Relaxed structures from a DFT study of C on Hf's site near the interface of amorphous HfO2 on amorphous SiO2

They can include metastable forms and reference structures, such as a clean host or a free molecule. Learned potentials proposed many of the starting structures, and made any amorphous part.

A periodic cell (CHf39O150Si35, charge -1, net moment 1 μB), relaxed in HSE06:
225
Lattice="11 0 0 0 11 0 0 0 24.3671" pbc="T T T"
Si 8.169 2.503 0.157
Hf 7.76 7.489 0.199
O 1.862 2.958 0.285
O 0.84 8.92 0.483
O 7.292 1.398 1.012
Hf 4.101 7.245 0.957
O 9.447 2.985 1.071
O 4.335 1.425 1.235
Hf 10.318 4.966 1.248
O 5.972 7.673 1.22
Hf 0.302 10.585 1.384
O 8.861 8.731 1.451
O 2.171 0.251 1.634
O 8.603 5.989 1.623
Hf 7.614 10.351 1.637
O 9.399 0.237 1.931
Hf 2.414 2.317 2.071
O 0.571 5.991 2.35
O 3.156 8.779 2.388
O 3.226 6.354 2.531
O 4.341 3.391 2.698
O 5.782 10.914 2.661
O 0.405 1.638 2.84
Hf 5.829 2.054 2.765
O 0.212 9.123 2.944
Hf 3.714 10.578 2.867
O 7.472 3.126 2.99
Hf 9.399 2.017 3.06
O 9.81 4.231 3.274
O 1.746 3.676 3.405
Hf 7.858 5.067 3.433
Hf 1.67 7.691 3.401
Hf 9.371 8.342 3.412
O 7.565 9.332 3.417
Hf 3.965 5.059 3.837
O 5.955 5.547 3.769
O 2.911 1.214 3.866
O 8.195 0.713 4.154
Hf 0.409 5.029 4.38
O 10.809 7.077 4.42
O 8.274 6.82 4.461
O 5.589 1.503 4.713
O 4.375 9.985 4.72
O 2.16 5.993 4.782
Hf 6.401 10.273 4.773
Hf 1.28 2.001 4.899
O 10.065 2.365 5.078
O 2.101 8.689 5.115
O 9.501 9.154 5.281
O 0.321 0.236 5.402
O 3.913 3.839 5.461
O 7.68 4.502 5.499
O 6.055 8.305 5.48
O 4.436 6.339 5.62
O 1.264 3.828 5.838
Hf 6.489 6.381 5.781
Hf 9.228 0.308 5.893
O 10.192 5.303 6.081
Hf 3.985 8.405 6.127
Hf 9.774 7.298 6.225
Hf 4.468 2.094 6.318
O 7.306 10.646 6.52
O 2.462 1.584 6.569
Hf 9.139 3.575 6.564
Hf 2.727 5.101 6.705
Hf 0.951 9.87 6.699
O 8.409 1.773 7.038
O 8.023 6.847 7.14
O 0.389 7.953 7.227
O 4.91 0.415 7.435
O 2.805 9.674 7.378
O 3.149 6.967 7.547
O 9.906 10.263 7.535
O 5.909 2.767 7.6
O 5.046 8.672 7.882
O 0.004 2.98 8.016
O 3.384 3.585 8.007
Hf 6.81 0.891 8.148
O 1.234 5.473 8.091
O 5.812 5.703 8.065
O 0.982 0.227 8.33
Hf 1.772 2.049 8.48
O 8.804 4.182 8.46
Hf 1.641 7.396 8.847
Hf 7.771 5.944 8.97
Hf 4.024 10.269 8.952
Hf 5.088 3.911 9.241
Hf 10.823 4.555 9.258
Hf 4.87 7.3 9.32
O 9.747 6.385 9.371
O 8.434 1.025 9.541
O 3.331 1.18 9.491
O 6.119 10.373 9.529
Hf 10.254 10.631 9.479
O 3.18 8.452 9.698
O 0.417 8.873 9.7
O 6.901 7.495 9.831
O 5.949 2.105 10.042
O 3.811 5.709 9.961
O 6.875 4.509 10.167
O 1.4 3.508 10.28
Hf 7.977 2.776 10.516
O 9.056 9.218 10.548
O 1.074 6.249 10.556
O 0.062 0.95 10.687
O 9.828 3.586 10.873
Hf 7.072 9.297 10.934
O 3.994 3.559 11.021
Hf 10.37 7.62 10.955
O 5.135 8.285 11.295
O 3.906 10.52 11.272
Hf 4.216 1.593 11.382
Hf 2.585 4.995 11.444
Hf 0.292 2.505 11.809
O 8.979 6.601 12.028
Si 4.188 9.241 12.213
O 7.301 10.794 12.157
O 2.384 1.8 12.33
O 7.894 2.301 12.387
O 0.301 7.985 12.627
O 5.447 1.522 12.903
O 0.957 4.246 12.938
Si 7 1.106 13.029
O 3.436 5.822 13.042
O 7.261 8.188 13.031
O 2.951 8.611 13.047
Si 8.387 7.054 13.43
O 5.184 9.705 13.437
O 0.278 1.724 13.658
Si 1.824 1.324 13.804
O 1.993 10.763 14.006
Si 0.044 7.613 14.159
Si 6.136 8.636 14.167
O 9.587 4.134 14.315
O 7.689 5.877 14.279
Si 0.188 4.531 14.372
Si 4.292 6.004 14.39
O 5.326 7.272 14.405
O 9.449 7.806 14.407
Si 2.343 9.27 14.414
O 7.436 0.849 14.565
O 5.051 4.587 14.629
O 0.394 6.108 14.579
O 2.728 2.086 14.886
O 1.02 8.569 15.007
Si 8.373 4.745 15.218
O 6.988 9.346 15.346
O 3.419 9.269 15.623
O 0.702 3.838 15.732
O 7.19 3.779 15.792
O 3.473 6.272 15.783
Si 7.601 10.819 15.773
Si 5.572 3.884 15.993
O 4.889 2.436 16.267
O 9.137 10.866 16.31
Si 3.349 1.957 16.368
O 9.095 5.425 16.49
O 0.251 1.426 16.806
O 3.064 0.479 16.925
O 6.73 0.296 17.042
Si 0.86 2.933 17.049
Si 3.334 9.911 17.105
O 5.058 4.804 17.244
Si 4.204 6.194 17.236
O 2.454 2.896 17.336
Si 9.97 0.659 17.458
O 5.311 7.343 17.504
O 4.71 9.848 17.879
O 2.319 9.04 18.009
Si 8.902 5.722 18.059
O 9.118 1.834 18.208
Si 6.141 10.411 18.239
O 7.587 6.553 18.32
O 0.131 3.503 18.376
O 3.096 6.469 18.381
O 7.033 9.086 18.498
O 10.162 6.559 18.584
Si 6.44 7.585 18.641
O 10.379 10.636 18.64
O 8.7 4.335 18.849
Si 9.704 3.103 19.038
Si 2.565 7.846 19.094
O 5.998 0.303 19.559
O 1.202 7.502 19.815
Si 10.639 7.239 19.964
Si 9.9 10.25 20.147
O 5.932 7.328 20.154
O 3.588 8.383 20.233
O 9.907 8.649 20.247
O 8.393 10.735 20.451
O 9.821 2.815 20.636
Si 7.048 0.555 20.741
O 7.337 2.126 20.823
O 10.313 6.253 21.198
Si 4.715 7.689 21.162
O 10.832 10.983 21.223
Si 8.537 2.848 21.622
O 4.069 6.347 21.768
O 8.058 4.344 21.952
O 6.382 0.12 22.134
O 1.487 1.704 22.278
O 5.292 8.728 22.288
O 5.437 4.221 22.424
Si 0.744 0.267 22.527
O 2.882 3.989 22.452
O 1.79 10.023 22.608
O 0.935 7.483 22.718
Si 4.079 5.056 22.753
Si 10.52 6.694 22.756
Si 6.866 4.67 23
O 8.718 2.073 23.055
Si 5.841 9.995 23.118
Si 2.462 2.61 23.185
O 9.296 7.57 23.297
O 3.793 1.639 23.382
O 6.864 6.203 23.371
Si 1.689 8.672 23.515
O 10.626 5.406 23.755
O 10.969 0.347 23.931
O 3.172 8.216 23.916
O 7.072 9.541 24.109
O 4.744 10.715 24.136
C 4.571 1.075 24.293
O 7.181 3.773 24.342
O 4.071 5.547 24.282

A periodic cell (CHf39O150Si35, charge -2), relaxed in HSE06:
225
Lattice="11 0 0 0 11 0 0 0 24.3671" pbc="T T T"
O 7.14 3.37 0.1
Hf 8.05 7.215 0.14
O 5.199 9.742 0.078
Si 8.237 2.162 0.215
O 0.883 8.898 0.338
C 3.892 1.982 0.512
O 1.384 3.156 0.491
O 5.067 1.624 0.71
Hf 4.269 7.616 0.804
O 7.575 0.959 1.138
O 9.541 2.696 1.061
Hf 10.689 4.618 1.095
O 6.245 7.783 1.316
O 8.83 5.654 1.365
O 8.788 8.619 1.428
Hf 6.918 9.752 1.382
Hf 0.498 10.546 1.351
O 2.257 0.343 1.895
O 3.211 8.867 2.091
O 0.68 5.952 2.182
Hf 2.479 2.423 2.263
O 3.509 6.492 2.427
O 9.842 10.927 2.498
Hf 5.963 1.913 2.669
O 4.474 3.23 2.743
O 5.399 10.82 2.732
O 0.496 9.114 2.826
O 7.595 3.038 2.908
O 0.514 1.948 3.093
Hf 9.42 1.855 3.077
Hf 1.837 7.595 3.13
O 2.1 4.096 3.219
O 9.952 4.162 3.203
Hf 8.017 5.033 3.182
Hf 9.498 8.848 3.292
O 7.475 9.464 3.3
Hf 3.424 10.383 3.391
O 6.069 5.486 3.551
Hf 4.008 5.042 3.72
O 2.892 1.353 4.146
Hf 0.461 5.14 4.222
O 8.317 6.878 4.202
O 8.124 0.729 4.27
O 10.867 7.219 4.252
O 2.631 8.813 4.578
O 5.693 1.542 4.662
O 2.211 6.124 4.717
Hf 6.445 10.39 4.77
Hf 1.128 1.942 5.092
O 9.98 2.267 5.158
O 4.443 10.331 5.191
O 7.72 4.538 5.335
O 6.023 8.384 5.326
O 9.34 9.267 5.299
Hf 6.594 6.447 5.402
O 3.933 3.857 5.474
O 4.544 6.342 5.496
O 0.274 0.173 5.681
O 1.262 3.871 5.661
O 10.207 5.352 5.895
Hf 9.112 0.39 6.022
Hf 9.768 7.345 5.991
Hf 4.386 1.974 6.108
Hf 4.062 8.424 6.098
Hf 9.1 3.667 6.455
Hf 2.733 5.145 6.599
O 7.212 10.735 6.604
O 2.393 1.62 6.711
O 7.989 6.833 6.946
O 8.291 1.918 7.103
O 0.339 8.046 7.089
Hf 0.708 10.067 7.254
O 3.156 7.001 7.44
O 2.651 9.658 7.422
O 4.815 0.515 7.531
O 5.73 2.817 7.538
O 9.707 10.42 7.753
O 5.018 8.751 7.885
O 0.025 3.081 7.961
O 1.166 5.564 7.972
O 3.25 3.77 8.083
Hf 6.691 1.029 8.185
O 5.714 5.747 8.169
O 8.83 4.346 8.323
Hf 1.801 2.252 8.55
O 0.813 0.461 8.724
Hf 1.624 7.45 8.72
Hf 7.712 6.023 8.829
Hf 3.969 10.313 8.95
Hf 5.038 3.979 9.171
Hf 10.766 4.666 9.19
O 9.672 6.481 9.343
Hf 4.853 7.349 9.312
O 3.285 1.242 9.529
O 0.344 8.946 9.54
O 8.359 1.135 9.617
O 6.061 10.442 9.569
O 3.138 8.467 9.681
Hf 10.023 10.829 9.724
O 6.896 7.585 9.777
O 5.907 2.188 10.038
O 3.739 5.803 9.959
O 6.893 4.566 10.105
O 1.308 3.56 10.296
O 1.014 6.296 10.443
Hf 7.897 2.868 10.613
O 9.012 9.277 10.65
O 9.757 3.685 10.836
Hf 10.355 7.675 10.883
Hf 7.001 9.344 10.948
O 3.931 3.624 10.995
O 10.716 0.93 11.162
O 5.101 8.324 11.298
O 3.863 10.569 11.271
Hf 4.14 1.665 11.38
Hf 2.539 5.073 11.386
Hf 0.193 2.645 11.878
O 8.967 6.661 11.988
Si 4.148 9.29 12.202
O 7.257 10.863 12.17
O 2.297 1.866 12.323
O 7.772 2.403 12.483
O 0.319 7.913 12.58
O 5.355 1.545 12.92
O 0.949 4.354 12.966
O 3.428 5.895 12.958
O 7.224 8.22 13.024
O 2.891 8.689 13.017
Si 6.91 1.149 13.065
Si 8.374 7.099 13.389
O 5.151 9.727 13.434
Si 1.764 1.412 13.813
O 0.25 1.918 13.764
O 1.869 10.838 13.986
Si 0.02 7.622 14.122
O 9.572 4.14 14.238
Si 6.102 8.657 14.163
O 7.699 5.915 14.257
Si 4.261 6.024 14.313
Si 0.165 4.561 14.404
O 5.297 7.287 14.392
O 9.431 7.87 14.354
Si 2.265 9.349 14.369
O 7.325 0.874 14.608
O 5.012 4.599 14.552
O 0.327 6.141 14.648
O 2.716 2.126 14.887
O 0.965 8.615 14.961
Si 8.363 4.74 15.155
O 6.944 9.363 15.355
O 3.353 9.347 15.563
O 7.15 3.804 15.727
O 3.377 6.255 15.667
O 0.635 3.868 15.785
Si 7.552 10.835 15.798
Si 5.531 3.905 15.925
O 4.852 2.464 16.258
O 9.101 10.909 16.298
Si 3.304 1.998 16.378
O 9.156 5.312 16.439
O 3.011 0.522 16.937
O 0.199 1.44 16.888
O 6.737 0.276 17.119
Si 0.795 2.958 17.101
Si 4.099 6.193 17.119
Si 3.286 9.949 17.058
O 4.997 4.834 17.158
O 2.399 2.926 17.355
O 5.166 7.382 17.36
Si 9.881 0.692 17.493
O 4.674 9.858 17.792
O 7.483 6.535 17.926
Si 8.846 5.734 17.958
O 2.292 9.054 17.958
O 9.021 1.893 18.192
O 2.977 6.43 18.249
Si 6.086 10.362 18.264
O 0.052 3.523 18.431
O 10.014 6.668 18.523
Si 6.346 7.493 18.462
O 6.93 9.002 18.511
O 10.208 10.653 18.69
O 8.629 4.415 18.856
Si 2.527 7.817 18.994
Si 9.593 3.147 19.057
O 5.878 0.197 19.606
O 1.146 7.527 19.689
O 5.866 6.997 19.917
Si 10.602 7.239 19.91
O 3.606 8.23 20.128
Si 9.774 10.234 20.207
O 9.901 8.635 20.321
O 8.238 10.6 20.525
O 9.629 2.806 20.641
Si 6.878 0.396 20.846
O 7.171 1.967 20.937
Si 4.722 7.428 20.991
O 10.411 6.119 21.059
O 10.659 0.068 21.256
O 4.058 6.117 21.624
Si 8.39 2.709 21.682
O 7.856 4.163 22.099
O 5.444 8.374 22.075
O 6.165 10.891 22.19
O 1.235 1.856 22.389
Si 0.603 0.338 22.543
O 0.986 7.468 22.538
O 1.677 10.112 22.503
Si 10.692 6.506 22.623
O 5.239 4.059 22.736
O 2.614 4.172 22.685
Si 3.969 5.081 22.872
O 8.709 1.868 23.047
Si 5.993 9.537 23.048
O 9.427 7.303 23.161
Si 6.728 4.4 23.252
Si 1.697 8.691 23.336
Si 2.063 2.826 23.381
O 10.871 5.227 23.613
O 3.187 8.255 23.637
O 3.447 1.908 23.653
O 6.802 5.919 23.684
O 7.436 9.134 23.701
O 10.914 0.352 23.991
O 4.038 5.808 24.286

A periodic cell (CHf39O150Si35, charge -3, net moment 1 μB), relaxed in HSE06:
225
Lattice="11 0 0 0 11 0 0 0 24.3671" pbc="T T T"
O 3.273 2.713 0.028
Si 8.033 2.422 0.18
Hf 7.782 7.325 0.265
O 1.012 3.432 0.469
O 0.806 9.015 0.502
O 7.196 1.276 1.012
Hf 4.077 7.497 0.965
O 9.303 2.899 1.08
Hf 10.576 4.722 1.17
O 5.985 7.864 1.214
O 8.846 8.597 1.492
Hf 0.245 10.663 1.476
O 2.09 0.377 1.628
O 8.563 5.855 1.56
Hf 7.524 10.195 1.635
O 4.327 1.234 1.772
Hf 2.628 2.388 1.89
O 9.271 0.133 1.986
O 0.618 5.98 2.321
O 3.083 8.861 2.33
O 3.325 6.466 2.55
O 4.421 3.478 2.722
Hf 5.826 1.976 2.83
O 5.873 10.79 2.787
Hf 3.683 10.682 2.89
O 0.229 1.465 2.957
O 7.463 3.135 3.003
O 0.236 9.141 2.974
Hf 9.304 1.951 3.069
O 9.854 4.189 3.228
O 1.666 3.599 3.325
Hf 7.927 5.05 3.315
Hf 1.691 7.69 3.39
Hf 9.42 8.333 3.433
O 7.625 9.264 3.489
O 6.031 5.627 3.738
Hf 4.059 5.121 3.816
O 2.843 1.228 3.933
O 8.142 0.689 4.248
Hf 0.447 4.994 4.318
O 10.858 7.052 4.419
O 8.341 6.774 4.457
O 2.205 5.964 4.749
O 5.563 1.458 4.774
Hf 1.231 1.982 4.806
O 4.383 9.957 4.759
Hf 6.419 10.23 4.795
O 9.982 2.353 5.11
O 2.106 8.658 5.133
O 9.566 9.12 5.341
O 0.298 0.238 5.472
O 3.971 3.865 5.457
O 7.639 4.481 5.511
O 6.092 8.292 5.511
O 4.481 6.346 5.62
Hf 6.541 6.364 5.711
O 1.296 3.81 5.802
Hf 9.22 0.319 5.939
O 10.209 5.249 6.056
Hf 4.003 8.401 6.118
Hf 9.801 7.243 6.212
Hf 4.432 2.09 6.315
Hf 9.084 3.579 6.522
O 2.447 1.573 6.573
O 7.313 10.618 6.584
Hf 2.734 5.08 6.659
Hf 0.927 9.84 6.708
O 8.395 1.771 7.096
O 8.043 6.795 7.138
O 0.391 7.914 7.255
O 2.788 9.638 7.394
O 4.89 0.41 7.465
O 5.893 2.75 7.622
O 3.167 6.936 7.551
O 9.908 10.253 7.582
O 5.046 8.669 7.898
O 3.386 3.579 8.005
Hf 6.8 0.868 8.147
O 0.025 2.941 8.05
O 1.24 5.447 8.098
O 5.801 5.674 8.123
O 0.999 0.191 8.386
Hf 1.787 2.025 8.434
O 8.817 4.161 8.468
Hf 1.66 7.366 8.839
Hf 4 10.257 8.947
Hf 7.769 5.911 8.963
Hf 5.093 3.897 9.228
Hf 10.826 4.526 9.247
Hf 4.876 7.285 9.312
O 9.737 6.356 9.403
O 3.329 1.174 9.515
Hf 10.266 10.603 9.508
O 8.425 0.983 9.574
O 6.104 10.357 9.553
O 3.187 8.432 9.718
O 0.425 8.843 9.721
O 6.908 7.473 9.844
O 3.792 5.707 9.964
O 5.951 2.087 10.072
O 6.889 4.478 10.181
O 1.4 3.499 10.308
Hf 7.989 2.747 10.511
O 1.075 6.239 10.569
O 9.057 9.182 10.563
O 0.021 0.903 10.78
O 9.831 3.571 10.889
Hf 7.072 9.282 10.92
O 4.004 3.55 11.022
Hf 10.38 7.593 10.953
O 5.148 8.272 11.323
O 3.905 10.513 11.299
Hf 4.237 1.587 11.372
Hf 2.585 4.976 11.418
Hf 0.296 2.498 11.813
O 9.021 6.574 12.089
Si 4.198 9.234 12.225
O 7.3 10.751 12.194
O 2.4 1.806 12.345
O 7.902 2.27 12.392
O 0.302 8.028 12.629
O 5.452 1.5 12.923
Si 7.004 1.083 13.036
O 0.973 4.248 12.958
O 3.471 5.809 13.006
O 7.268 8.165 13.05
O 2.952 8.61 13.061
Si 8.41 7.06 13.465
O 5.181 9.689 13.471
O 0.295 1.746 13.69
Si 1.84 1.346 13.814
O 2.009 10.784 14.03
Si 0.043 7.643 14.152
Si 6.149 8.625 14.178
O 9.604 4.112 14.326
O 7.727 5.894 14.348
Si 0.201 4.546 14.374
Si 4.309 5.986 14.353
O 5.335 7.259 14.421
O 9.456 7.85 14.433
Si 2.342 9.283 14.413
O 7.448 0.844 14.583
O 5.088 4.58 14.618
O 0.372 6.131 14.556
O 2.734 2.116 14.904
O 1.021 8.585 15.015
Si 8.419 4.741 15.25
O 7.011 9.339 15.357
O 3.406 9.277 15.633
O 3.43 6.228 15.714
O 7.214 3.804 15.843
O 0.73 3.917 15.765
Si 7.608 10.818 15.793
Si 5.586 3.895 15.999
O 4.889 2.452 16.293
Si 3.339 1.983 16.388
O 9.131 10.91 16.379
O 9.225 5.382 16.496
O 0.221 1.524 16.797
O 3.031 0.502 16.934
O 6.712 0.268 17.055
Si 0.856 3.007 17.08
Si 3.295 9.929 17.104
O 5.039 4.826 17.227
Si 4.153 6.195 17.167
O 2.452 2.925 17.364
O 5.23 7.382 17.382
Si 9.971 0.751 17.492
O 4.667 9.862 17.875
Si 8.919 5.804 18.02
O 7.535 6.566 18.02
O 2.277 9.052 18.003
O 9.113 1.927 18.242
Si 6.105 10.385 18.245
O 3.047 6.463 18.307
O 0.13 3.563 18.424
Si 6.38 7.524 18.512
O 6.956 9.037 18.524
O 10.066 6.759 18.598
O 10.487 10.775 18.67
O 8.714 4.461 18.877
Si 9.683 3.201 19.088
Si 2.562 7.837 19.059
O 5.965 0.286 19.551
O 1.228 7.451 19.809
O 5.876 7.063 19.973
Si 10.648 7.341 19.995
O 3.655 8.356 20.136
Si 9.982 10.409 20.18
O 10.085 8.815 20.323
O 8.42 10.783 20.294
Si 7.068 0.543 20.685
O 9.716 2.952 20.691
O 7.28 2.121 20.77
Si 4.748 7.561 21.039
O 10.254 6.335 21.184
O 10.767 0.272 21.277
Si 8.396 2.893 21.644
O 3.977 6.344 21.713
O 7.769 4.328 21.975
O 6.506 0.01 22.077
O 5.527 8.535 22.077
O 5.134 4.214 22.548
O 1.393 1.913 22.576
O 2.439 4.37 22.599
O 1.613 10.142 22.588
Si 0.647 0.453 22.652
O 0.818 7.595 22.727
Si 3.842 5.174 22.845
Si 10.417 6.778 22.76
O 8.598 2.085 23.043
Si 6.027 9.778 22.973
Si 6.606 4.589 23.092
O 9.136 7.619 23.204
O 3.846 0.272 23.515
Si 1.996 3.096 23.524
O 6.696 6.109 23.508
Si 1.598 8.79 23.507
O 10.501 5.502 23.754
O 3.121 8.361 23.811
O 10.825 0.42 24.022
O 7.201 9.46 24.03
C 4.563 10.464 23.957
O 3.934 5.79 24.316
O 6.965 3.627 24.362

A periodic cell (CHf39O150Si35, charge -3, net moment 1 μB), relaxed in HSE06:
225
Lattice="11 0 0 0 11 0 0 0 24.3671" pbc="T T T"
Si 8.034 2.455 0.181
Hf 7.754 7.395 0.224
O 1.021 3.444 0.484
O 0.745 9.009 0.495
C 4.924 10.823 0.864
O 7.221 1.327 1.039
Hf 4.075 7.469 1.004
O 9.308 2.934 1.074
Hf 10.555 4.755 1.157
O 5.984 7.842 1.27
O 4.553 1.051 1.421
O 8.561 5.874 1.518
O 8.749 8.65 1.484
Hf 0.206 10.643 1.485
O 2.134 0.273 1.607
Hf 7.324 10.222 1.622
Hf 2.494 2.3 1.856
O 9.232 0.122 2.009
O 0.603 5.964 2.342
O 3.048 8.781 2.404
O 3.275 6.403 2.54
O 4.315 3.354 2.605
Hf 3.747 10.567 2.844
O 0.299 1.496 2.865
Hf 5.811 2.023 2.88
O 7.471 3.084 3.033
O 0.185 9.112 2.973
O 5.923 10.98 3.035
Hf 9.318 1.915 3.056
O 9.828 4.197 3.215
O 1.696 3.597 3.321
Hf 7.91 5.047 3.256
Hf 1.636 7.654 3.405
Hf 9.334 8.353 3.408
O 7.528 9.266 3.489
O 5.974 5.494 3.696
O 2.947 1.262 3.775
Hf 3.984 5.025 3.755
O 8.211 0.672 4.311
Hf 0.412 4.963 4.327
O 8.271 6.753 4.394
O 10.793 7.033 4.409
Hf 1.32 1.97 4.787
O 2.162 5.947 4.751
O 4.402 9.939 4.767
O 5.621 1.62 4.865
Hf 6.449 10.22 4.89
O 10.06 2.363 5.082
O 2.092 8.637 5.151
O 9.509 9.111 5.328
O 0.358 0.223 5.435
O 3.944 3.849 5.43
O 7.641 4.464 5.491
O 6.093 8.255 5.534
O 4.453 6.321 5.572
Hf 6.519 6.314 5.669
O 1.308 3.779 5.796
Hf 9.282 0.314 5.954
O 10.215 5.247 6.066
Hf 4.012 8.377 6.112
Hf 9.802 7.253 6.205
Hf 4.494 2.147 6.392
O 2.497 1.557 6.535
Hf 9.09 3.571 6.494
Hf 2.746 5.087 6.637
Hf 0.976 9.826 6.693
O 7.381 10.598 6.654
O 8.444 1.767 7.096
O 8.033 6.769 7.096
O 0.403 7.904 7.243
O 2.824 9.639 7.385
O 4.941 0.416 7.466
O 3.194 6.926 7.553
O 9.977 10.225 7.577
O 5.96 2.773 7.688
O 5.062 8.673 7.893
O 3.432 3.577 7.984
O 0.057 2.923 8.055
O 1.264 5.437 8.083
O 5.802 5.671 8.121
Hf 6.851 0.865 8.168
O 1.047 0.192 8.383
Hf 1.822 2.022 8.408
O 8.841 4.163 8.441
Hf 1.676 7.358 8.834
Hf 7.785 5.909 8.931
Hf 4.031 10.262 8.941
Hf 10.844 4.518 9.229
Hf 5.114 3.911 9.266
Hf 4.893 7.285 9.301
O 9.754 6.36 9.373
O 3.367 1.191 9.504
Hf 10.31 10.592 9.506
O 8.456 0.989 9.582
O 6.13 10.357 9.557
O 3.201 8.432 9.706
O 0.452 8.835 9.721
O 6.93 7.473 9.823
O 3.81 5.707 9.976
O 5.97 2.094 10.119
O 6.917 4.489 10.178
O 1.423 3.501 10.305
Hf 8.005 2.751 10.521
O 1.085 6.229 10.552
O 9.082 9.181 10.556
O 0.048 0.89 10.785
O 9.851 3.571 10.877
Hf 10.389 7.579 10.94
Hf 7.096 9.272 10.917
O 4.018 3.557 11.049
O 5.162 8.27 11.307
O 3.922 10.515 11.283
Hf 4.258 1.588 11.381
Hf 2.593 4.979 11.425
Hf 0.316 2.496 11.803
O 9.018 6.566 12.061
Si 4.211 9.232 12.207
O 7.321 10.749 12.182
O 2.412 1.807 12.345
O 7.923 2.272 12.398
O 0.32 7.974 12.619
O 5.472 1.489 12.934
Si 7.027 1.076 13.032
O 0.964 4.248 12.965
O 3.459 5.821 13.022
O 7.272 8.158 13.033
O 2.96 8.617 13.039
Si 8.411 7.046 13.441
O 5.194 9.684 13.454
O 0.3 1.747 13.681
Si 1.843 1.347 13.81
O 2.011 10.784 14.023
Si 0.053 7.62 14.148
Si 6.157 8.619 14.166
O 7.712 5.882 14.312
O 9.596 4.117 14.35
Si 0.196 4.535 14.387
Si 4.302 5.994 14.367
O 5.341 7.258 14.424
O 9.462 7.828 14.41
Si 2.351 9.281 14.396
O 7.491 0.829 14.571
O 5.067 4.58 14.627
O 0.38 6.117 14.589
O 2.732 2.119 14.903
O 1.029 8.581 14.994
Si 8.393 4.748 15.247
O 7.024 9.325 15.343
O 3.423 9.276 15.609
O 3.437 6.248 15.734
O 7.195 3.8 15.835
O 0.716 3.893 15.775
Si 7.622 10.802 15.782
Si 5.571 3.893 16.004
O 4.881 2.449 16.298
Si 3.334 1.975 16.386
O 9.135 10.875 16.394
O 9.14 5.432 16.504
O 0.222 1.494 16.81
O 3.027 0.491 16.916
O 6.698 0.268 17.015
Si 0.85 2.982 17.088
Si 3.3 9.919 17.084
O 5.03 4.824 17.235
Si 4.147 6.195 17.194
O 2.446 2.909 17.37
Si 9.972 0.72 17.506
O 5.215 7.38 17.453
O 4.661 9.866 17.879
Si 8.862 5.787 18.049
O 2.267 9.036 17.955
O 9.109 1.897 18.244
O 7.475 6.532 18.17
Si 6.104 10.401 18.222
O 3.024 6.45 18.321
O 0.122 3.54 18.428
O 6.966 9.06 18.504
O 10.025 6.728 18.608
Si 6.355 7.562 18.591
O 10.48 10.756 18.696
O 8.693 4.415 18.864
Si 2.521 7.838 19.037
Si 9.677 3.172 19.088
O 5.973 0.327 19.51
O 1.173 7.473 19.764
Si 10.605 7.334 19.99
O 5.849 7.224 20.083
O 3.564 8.386 20.14
Si 9.955 10.389 20.201
O 10.004 8.791 20.317
O 8.408 10.813 20.327
Si 7.046 0.58 20.673
O 9.721 2.936 20.693
O 7.273 2.158 20.751
Si 4.658 7.674 21.103
O 10.266 6.338 21.204
O 10.78 0.193 21.311
Si 8.394 2.907 21.64
O 3.949 6.404 21.759
O 6.434 0.078 22.045
O 7.789 4.353 21.97
O 5.281 8.728 22.155
O 1.312 1.966 22.525
O 5.145 4.245 22.529
O 2.464 4.371 22.632
Si 0.652 0.471 22.671
O 0.834 7.692 22.675
O 1.714 10.233 22.685
Si 10.454 6.837 22.761
Si 3.857 5.199 22.856
O 8.582 2.102 23.042
Si 5.875 9.95 23.022
Si 6.618 4.629 23.075
O 9.164 7.658 23.212
Si 1.969 3.087 23.508
O 6.688 6.158 23.46
Si 1.616 8.835 23.538
O 10.58 5.569 23.762
O 3.101 8.358 23.909
O 4.74 10.759 23.903
O 10.835 0.453 24.045
O 7.081 9.477 23.995
O 3.966 5.765 24.345
O 3.191 2.528 24.356
O 6.978 3.678 24.357
